CdB₂GeO₆ [R-3] / DFT-r2SCAN / average electron effective mass: 0.48 m₀
RbCsS [F-43m] / DFT-HSE06 / average electron effective mass: 0.35 m₀
InCsC₂S₆ [R-3] / DFT-PBEsol (remark: doubtful) / average electron effective mass: 0.69 m₀
B2NP [Pmn21] / r²SCAN+D4 / average electron effective mass: 0.62 m₀
Pb₂Sb₂O₄BrCl [Amm2] / DFT-PBEsol / average electron effective mass: 0.30 m₀
BAl4Sb5 [Cm] / DFT-r2SCAN / average electron effective mass: 0.28 m₀
RuFrCl₂F₄ [P-1] / DFT-HSE06 (remark: not the ground state; doubtful) / average electron effective mass: 2.76 m₀
Zn₂RbCsI₆ [Cm] / mTASK / average electron effective mass: 0.78 m₀
In₃AlS₄Se₂ [Cm] / DFT (LDA) / average electron effective mass: 0.25 m₀
BiLi₂SbS₄ [P2/m] / r²SCAN+D3(BJ) (remark: doubtful) / average electron effective mass: 0.30 m₀
Sr₂As₂O₂S₃ [C2/m] / TASK (remark: doubtful) / average electron effective mass: 0.45 m₀
Pb₅SrTe₆ [C2/m] / DFT-r2SCAN / average electron effective mass: 0.18 m₀
HgZnSSe [P63mc] / LMBJ / average electron effective mass: 0.16 m₀
calcium scandium oxide [Fd-3m] / MS1 / average electron effective mass: 0.91 m₀
MgCa₂AsClI₂ [Pm] / DFT-HSE06 / average electron effective mass: 0.35 m₀
Al3As2Sb [I-4m2] / DFT-PBEsol (remark: doubtful) / average electron effective mass: 0.33 m₀
BiScRa₂O₆ [Fm-3m] / v2-sregTM (remark: doubtful) / average electron effective mass: 0.38 m₀
CaInAlS4 [Cmcm] / DFT (LDA) / average electron effective mass: 0.26 m₀
InNaBr₄ [I-4] / DFT-r2SCAN / average electron effective mass: 0.68 m₀
HgCd₃STe₃ [Pm] / mBJ / average electron effective mass: 0.14 m₀
ZnCaAsF [P4/nmm] / rev-vdW-DF2 / average electron effective mass: 0.23 m₀
SrLiP [P4/nmm] / HISS+SOC / average electron effective mass: 0.28 m₀
InTlCl₄Br₂ [P1] / SCAN+rVV10 / average electron effective mass: 0.71 m₀
Ga5SbAs4 [I-4m2] / DFT-HSE06 / average electron effective mass: 0.05 m₀